DFT results

| compound | system | method | remark | total electron impact ionisation cross-section at 100 eV [Å²] | total electron impact ionisation cross-section at 200 eV [Å²] | total electron impact ionisation cross-section at 500 eV [Å²] | total electron impact ionisation cross-section at 1000 eV [Å²] |
|---|---|---|---|---|---|---|---|
| gaseous SF5Br | name: bromopentafluorosulfur | binary-encounter-Bethe (BEB) theory on Hartree-Fock orbitals with an ωB97M-V threshold | not checked against measurements | 10.2 | 9.10 | 5.91 | 3.74 |
| gaseous HfCl4(NHMe2) | name: tetrachloro(dimethylamine)hafnium | binary-encounter-Bethe (BEB) theory on Hartree-Fock orbitals with an ωB97M-V threshold | not checked against measurements; Hartree-Fock's electronic state may differ from DFT's | 22.4 | 17.7 | 10.3 | 6.23 |
| gaseous YFCl2 | name: dichlorofluoroyttrium | binary-encounter-Bethe (BEB) theory on Hartree-Fock orbitals with an ωB97M-V threshold | not checked against measurements; Hartree-Fock's electronic state may differ from DFT's | 10.5 | 8.47 | 5.04 | 3.08 |
| gaseous TeO2(OH)2 | name: dihydroxodioxotellurium | binary-encounter-Bethe (BEB) theory on Hartree-Fock orbitals with an ωB97M-V threshold | not checked against measurements | 9.05 | 7.83 | 4.91 | 3.06 |